First-principles data

Within r2SCAN+rVV10, a (001)-oriented tetragonal La2BaO2 surface (I4/mmm) is found to have a work function of 2.32 eV.
Within DFT (r2SCAN), monoclinic RhSiAsP (P2_1) is found to have a volume of 16.8 Å³ per atom.
Within r2SCAN+U, orthorhombic nickel rhodite (Imma) is found to have a density of 7.09 g/cm³ and an energy above competing phases of 48 meV/atom.
Sr2ScAsO6 (Fm-3m) was studied in DFT (r2SCAN), where its bulk modulus equals 172 GPa.
Within DFT (r2SCAN), tetragonal Zn2Mg2LiNa3F12 (I4_1/acd) is found to have a shear modulus of 23 GPa and a Young's modulus of 60 GPa.
rhombohedral V2Ni6O9 (R-3) was studied in r2SCAN+U, where its volume equals 9.6 Å³ per atom.
The (110) surface of Fe2TiSi (Fm-3m) (no spin) was studied in DFT (PBEsol), where its work function equals 4.52 eV.
a (10-1)-oriented monoclinic Ta3ZrN6 surface (P2_1/m) was studied in DFT (r2SCAN), where its surface energy equals 1.49 J/m².